Q: What does HISS give for an O vacancy plus N close to the interface between orthorhombic-phase Hf₀.₅Zr₀.₅O₂(100) and amorphous SiO₂ (orthorhombic Hf₀.₅Zr₀.₅O₂ side, distance to interface 1 = 0.7 Å) (remark: one site in one model; a metastable level in HSE06; the defect moves or rebonds away from this site; includes a wider rearrangement of the stack; the same calculation in HSE06 missed its lab check)?
A: The transition level above valence band of orthorhombic Hf0.5Zr0.5O2 (+3/+2) is 3.00 eV.